Simulation summary

Task: estimate the PBEsol result for the Zr-Au-In compound ZrAuIn (P63/mmc).
Answer: density of states within about 0.2 eV of the Fermi level 0.356 states/eV per atom, shear modulus (Hill average) 36.02 GPa, Young's modulus (Hill average) 98.61 GPa, elastic constant C11 195.0 GPa, elastic constant C12 132.8 GPa and elastic constant C13 67.81 GPa

Q: What does rSCAN give for Cu3S2 (R32) (on the lattice of Pd3S2)?
A: The density of states within about 0.2 eV of the Fermi level is 1.047 states/eV per atom.

Q: What does rVV10 give for the titanium niobium nitride Ti3NbN4 (I4/mmm)?
A: The density of states within about 0.2 eV of the Fermi level is 0.453 states/eV per atom.

Q: What does PBEsol give for InGa2N2As (Imm2)?
A: The density of states within about 0.2 eV of the Fermi level is 0.185 states/eV per atom.